crystal  space group  case  theory  remark  result
Zn4SnGeO8  C2/m  -  PBEsol  -  electron effective mass m* 0.22 m₀
tetragonal TiCr5Ga2  P-4m2  uniaxially strained by +3% along [100]  HSE06  -  computed E_gap 0.00 eV
tetragonal LaRhAl4Si2  P4/mmm  -  PBEsol+DMFT  -  largest screened d-shell local moment in the paramagnetic phase 0.024 μ_B; largest equal-time local magnetic moment of any d shell 1.077 μ_B; mass enhancement m*/m 1.003
tetragonal Sr2Ag2CoO2Se2  I4/mmm  -  SOGGA11  -  cell volume per atom 18.6 Å^3/atom
trigonal Si2S3  P-31m  -  rev-vdW-DF2  -  E_f -0.44 eV per atom
tetragonal AgCu2GaSe4  I-42m  -  r2SCAN  -  E_f -0.35 eV per atom
tetragonal Sr2SiPtO6  I4/m  -  LDA  doubtful: it includes the strain energy of another functional's geometry  E_f -2.47 eV per atom
tetragonal Zr5Ni4Al  P4/m  -  LDA  -  DOS within ~0.2 eV of E_F 0.711 states/eV per atom
tetragonal Ni2Al  I4/mmm  -  r2SCAN  -  cell volume per atom 11.3 Å^3/atom
cubic Sr2MoCdO6  Fm-3m  keeping the Sr2UCdO6 lattice  r2SCAN  -  mean nearest-neighbour (NN) spacing 2.195 Å; mean distance d_avg of the 6 nearest atoms from the Mo site 1.940 Å
Ta2WVTe8  P3m1  +0.8% biaxial strain in the (0001) plane  rev-vdW-DF2  -  spin polarization around the Fermi energy -5.89 %; highest spin moment of any atom 0.906 μ_B; mean biaxial stress (tension positive) 1.008 GPa
monoclinic CdZnSiO4  P2/m  -  MACE-MPA-0 (machine-learned potential)  -  E_f -1.88 eV per atom
cubic Rb2MnCl6  Fm-3m  parallel spins  BEEF-vdW  -  magnetization M 0.33 μB/atom
tetragonal HfNb3N2  P4mm  keeping the HfW3N2 lattice  rSCAN  -  DOS within ~0.2 eV of E_F 0.585 states/eV per atom
Ti6O  P-31m  +2% uniaxial strain along [0001], other dimensions held  LDA  -  DOS within ~0.2 eV of E_F 0.818 states/eV per atom
monoclinic ZrV3O8  Cm  -  r2SCAN  -  highest spin moment of any atom 1.204 μ_B
orthorhombic Ba2Fe13O22  Cmce  -  r2SCAN  -  magnetization M 1.68 μB/atom
rhombohedral BaBi2ZrO6  R3  -  PBEsol  -  electron effective mass m* 0.84 m₀
orthorhombic CaRhSe3  Cmcm  -1% (001) biaxial strain  r2SCAN  -  DOS within ~0.2 eV of E_F 0.469 states/eV per atom; strain energy per atom 1.487 meV atom⁻¹; mean biaxial stress (tension positive) -1.200 GPa
Pb7SSe4Te2  R-3m  +0.8% uniaxial strain along [11-20]  PET-OMat-S (machine-learned potential)  -  strain energy per atom 0.242 meV atom⁻¹; uniaxial tensile stress (negative in compression) 0.335 GPa
Cu2HgGeS3Se  Cm  -  OFR2  doubtful: the gap is so narrow that the bands may be crossed or inverted  computed smallest direct gap 0.100 eV
orthorhombic ordered Si0.5Ge0.4Sn0.1  Imm2  uniaxially strained by -2.4% along [001]  r2SCAN  doubtful: the gap is so narrow that the bands may be crossed or inverted  computed E_gap 0.14 eV
MgBi4O8  P-1  -  LDA  -  hole eff. mass (directional harmonic avg.) 1.205 m₀
trigonal BaRuSbO6  P312  -  MS2  doubtful: it includes the strain energy of another functional's geometry  E_f -1.73 eV per atom